A F–Mg defect pair (F_O–Mg_Zr) in monoclinic zirconium dioxide was studied in r2SCAN meta-GGA, where its relative energy of the most stable configuration found at 4.91 Å separation (q = -1, closest pair set to zero) equals 0.55 eV and its relative energy of the most stable configuration found at 5.02 Å separation (q = -1, closest pair set to zero) equals 0.58 eV. A Ga–vacancy defect pair (Ga_Al–V_O) in α-aluminum oxide (R-3c) was studied in r2SCAN meta-GGA, where its relative energy of the most stable configuration found at 3.22 Å separation (q = +2, closest pair set to zero) equals 0.23 eV, its relative energy of the most stable configuration found at 3.43 Å separation (q = +2, closest pair set to zero) equals 0.23 eV, its relative energy of the most stable configuration found at 3.56 Å separation (q = +2, closest pair set to zero) equals 0.19 eV, its relative energy of the most stable configuration found at 3.86 Å separation (q = +2, closest pair set to zero) equals 0.10 eV, its relative energy of the most stable configuration found at 4.16 Å separation (q = +2, closest pair set to zero) equals 0.14 eV and its relative energy of the most stable configuration found at 4.33 Å separation (q = +2, closest pair set to zero) equals 0.15 eV. A Na–Zn defect pair (Na_Cu–Zn_Cu) in copper(I) oxide (Pn-3m) was studied in r2SCAN meta-GGA, where its relative energy of the most stable configuration found at 4.25 Å separation (q = +1, closest pair set to zero) equals 0.05 eV. A P–Sb defect pair (P_Ge–Sb_Ge) in diamond-cubic germanium was studied in r2SCAN meta-GGA, where its relative energy of the most stable configuration found at 4.01 Å separation (q = +2, closest pair set to zero) equals -0.20 eV, its relative energy of the most stable configuration found at 4.71 Å separation (q = +2, closest pair set to zero) equals -0.22 eV and its relative energy of the most stable configuration found at 5.68 Å separation (q = +2, closest pair set to zero) equals -0.26 eV. Within r2SCAN meta-GGA, a B–C defect pair (B_Ga–C_Ga) in wurtzite gallium nitride is found to have a relative energy of the most stable configuration found at 4.5 Å separation (q = +1, closest pair set to zero) of 0.55 eV. Within r2SCAN meta-GGA, a Mg–O defect pair (Mg_Si–O_C) in 4H-silicon carbide (P6_3mc) is found to have a relative energy of the most stable configuration found at 3.61 Å separation (q = 0, closest pair set to zero) of 1.93 eV. Within r2SCAN meta-GGA, an Al–Hf defect pair (Al_Si–Hf_Si) in beta-silicon nitride is found to have a relative energy of the most stable configuration found at 3.89 Å separation (q = -1, closest pair set to zero) of -0.26 eV. A F–Sr defect pair (F_O–Sr_Hf) in ferroelectric orthorhombic hafnia was studied in r2SCAN meta-GGA, where its relative energy of the most stable configuration found at 4.8 Å separation (q = -1, closest pair set to zero) equals 0.44 eV and its relative energy of the most stable configuration found at 4.94 Å separation (q = -1, closest pair set to zero) equals 0.51 eV. Within r2SCAN meta-GGA, an O–Zn defect pair (O_As–Zn_Ga) in cubic gallium arsenide is found to have a relative energy of the most stable configuration found at 4.7 Å separation (q = 0, closest pair set to zero) of 0.49 eV. Within r2SCAN meta-GGA, a F–Hf defect pair (F_O–Hf_In) in bixbyite indium(III) oxide (Ia-3) is found to have a relative energy of the most stable configuration found at 3.83 Å separation (q = +2, closest pair set to zero) of -0.14 eV, a relative energy of the most stable configuration found at 4.03 Å separation (q = +2, closest pair set to zero) of -0.21 eV, a relative energy of the most stable configuration found at 4.28 Å separation (q = +2, closest pair set to zero) of -0.23 eV, a relative energy of the most stable configuration found at 4.3 Å separation (q = +2, closest pair set to zero) of -0.23 eV, a relative energy of the most stable configuration found at 4.31 Å separation (q = +2, closest pair set to zero) of -0.17 eV and a relative energy of the most stable configuration found at 4.34 Å separation (q = +2, closest pair set to zero) of -0.15 eV. A Ca–N defect pair (Ca_Ga–N_O) in beta-gallium(III) oxide (C2/m) was studied in r2SCAN meta-GGA, where its relative energy of the most stable configuration found at 3.64 Å separation (q = -2, closest pair set to zero) equals -0.53 eV. Within r2SCAN meta-GGA, a Bi–C defect pair (Bi_Si–C_Si) in diamond cubic silicon is found to have a relative energy of the most stable configuration found at 3.85 Å separation (q = +1, closest pair set to zero) of -0.08 eV, a relative energy of the most stable configuration found at 4.52 Å separation (q = +1, closest pair set to zero) of 0.05 eV and a relative energy of the most stable configuration found at 5.45 Å separation (q = +1, closest pair set to zero) of 0.00 eV. Within r2SCAN meta-GGA, a C–Si defect pair (C_P–Si_In) in zincblende indium phosphide (F-43m) is found to have a relative energy of the most stable configuration found at 4.9 Å separation (q = 0, closest pair set to zero) of 0.27 eV. Within r2SCAN meta-GGA, Be on Al's site next to Ga on Al's site in wurtzite AlN (P63mc) is found to have a relative energy of the most stable configuration found at 4.37 Å separation (q = -1, closest pair set to zero) of 0.02 eV. An Ag–Mg defect pair (Ag_Zn–Mg_Zn) in wurtzite zinc oxide was studied in r2SCAN meta-GGA, where its relative energy of the most stable configuration found at 4.56 Å separation (q = -1, closest pair set to zero) equals 0.01 eV. Within r2SCAN meta-GGA, a N–Sn defect pair (N_O–Sn_Ga) in IGZO (P2/m) (an ordered alloy) is found to have a relative energy of the most stable configuration found at 3.79 Å separation (q = 0, closest pair set to zero) of 0.56 eV, a relative energy of the most stable configuration found at 3.92 Å separation (q = 0, closest pair set to zero) of 0.58 eV and a relative energy of the most stable configuration found at 3.94 Å separation (q = 0, closest pair set to zero) of 0.57 eV. A P–Se defect pair (P_S–Se_S) in 2H-molybdenum disulphide was studied in r2SCAN meta-GGA (remark: P_S–Se_S(-1) has its parts in two layers), where its relative energy of the most stable configuration found at 4.44 Å separation (q = -1, closest pair set to zero) equals 0.05 eV and its relative energy of the most stable configuration found at 4.77 Å separation (q = -1, closest pair set to zero) equals 0.01 eV. Within r2SCAN meta-GGA, an O–vacancy defect pair (O_F–V_F) in calcium fluoride (Fm-3m) is found to have a relative energy of the most stable configuration found at 3.85 Å separation (q = 0, closest pair set to zero) of 0.18 eV and a relative energy of the most stable configuration found at 4.71 Å separation (q = 0, closest pair set to zero) of 0.17 eV. An In–Sb defect pair (In_Sn–Sb_Sn) in rutile tin dioxide was studied in r2SCAN meta-GGA, where its relative energy of the most stable configuration found at 4.76 Å separation (q = 0, closest pair set to zero) equals 0.24 eV. Within r2SCAN meta-GGA, a B–Ga defect pair (B_Ge–Ga_Si) in zincblende SiGe (F-43m) (an ordered alloy) is found to have a relative energy of the most stable configuration found at 4.6 Å separation (q = -2, closest pair set to zero) of -0.10 eV. Within r2SCAN meta-GGA, a N–N defect pair (N_O–N_O) in C-type yttria is found to have a relative energy of the most stable configuration found at 3.93 Å separation (q = -2, closest pair set to zero) of -0.02 eV, a relative energy of the most stable configuration found at 4.24 Å separation (q = -2, closest pair set to zero) of 0.01 eV, a relative energy of the most stable configuration found at 4.55 Å separation (q = -2, closest pair set to zero) of 0.00 eV, a relative energy of the most stable configuration found at 4.57 Å separation (q = -2, closest pair set to zero) of 0.03 eV, a relative energy of the most stable configuration found at 4.67 Å separation (q = -2, closest pair set to zero) of -0.09 eV and a relative energy of the most stable configuration found at 4.87 Å separation (q = -2, closest pair set to zero) of -0.11 eV. Within r2SCAN meta-GGA, an O–Si defect pair (O_As–Si_Al) in zincblende aluminum arsenide is found to have a relative energy of the most stable configuration found at 4.71 Å separation (q = +2, closest pair set to zero) of -0.64 eV.